We ran revM11 on gallium(II) iodide (C2, No. 5) and found that its calculated max. energy gap near E_F is 8.222 eV and its calculated HOMO-LUMO energy gap ΔE_HL is 8.222 eV.

We ran PBEsol+D3 on In2Al6As6BiSb (Cm, No. 8) (remark: doubtful: it includes the strain energy of another functional's geometry) and found that its ΔE_f is -0.23 eV per atom.

When AuGa (P63/mmc) is calculated with DFT (PBEsol), the ΔE_f is -0.21 eV per atom.

We ran DFT (r2SCAN) on ordered Pt2ZnIn0.5Ga0.5 (Amm2, No. 38) and found that its calculated energy gap is 0.00 eV.

We ran hybrid DFT (HSE06) on ordered Mg0.5Cd0.25Hg0.25Te (11-20) (P3m1, No. 156) (film thickness 9.2 Å) and found that its CBM depth below vacuum is 3.56 eV.

When Na2CdBrCl3 (Amm2, No. 38) is calculated with hybrid DFT (HSE06) (remark: doubtful: it includes the strain energy of another functional's geometry), the enthalpy of mixing ΔH_mix from the Cmmm end members Na2CdBr4 and Na2CdCl4 is -3.201 meV atom⁻¹.

When a nitrogen atom occupying a sulfur lattice site (N(S)) (site 2 of 2) in TaW3S2Se6 (P3m1, No. 156) (site fraction 1/6) is calculated with rMS-RPBEl, the DOS near E_F (about ±0.4 eV) is 0.256 states/eV per atom.

We ran HISS+SOC on the (010) surface of Be2HgZnSe4 (Cm) (9.7 Å film) and found that its VBM depth below vacuum is 6.38 eV.

When neutral tin on the magnesium site (Sn(Mg)) (next to 3 Mg, 1 Sn and 12 Zn) in Mg3Zn8Sn (P3m1, No. 156) (36-site supercell, all Δμ = 0 relative to the elemental phases) is calculated with DFT (PBEsol), the defect formation energy is 0.67 eV.

When the (110) surface of HfTi2V2N5 (I4/mmm) (8.5 Å film) is calculated with hybrid DFT (HSE06), the WF is 2.75 eV.

We ran rMS-RPBEl on the (100) surface of ZrNbSn (I4/mmm) (8.0 Å film) (remark: doubtful: it includes the strain energy of another functional's geometry) and found that its surface energy σ is 2.00 J/m^2.

When NaAgCl6 (P-1) is calculated with DD-RSH-CAM, the calculated max. energy gap near E_F is 2.413 eV and the calculated HOMO-LUMO energy gap ΔE_HL is 1.797 eV.

When ordered InP0.4As0.4Sb0.2 (010) (Cm, No. 8) (film thickness 8.6 Å) is calculated with mBEEF (remark: doubtful: it includes the strain energy of another functional's geometry), the surface energy σ is 0.51 J/m^2.

We ran r2SCAN+rVV10 on a two-dimensional (2D) nanosheet of PbBi2S4 (R-3m, No. 166) (1 monolayer) and found that its mean distance to the closest neighbouring atom is 2.820 Å, its thickness t measured between outermost atomic centres is 10.09 Å and its lattice constant a is 4.052 Å.

We ran HSEsol on the (110) surface of ScPt5Zn4 (P4/mmm) (8.2 Å film) and found that its WF is 4.44 eV.

When Fr2HCl (R-3m, No. 166) is calculated with hybrid DFT (HSE06) (remark: doubtful), the m_h* (harmonic average over directions) is 3.306 m₀.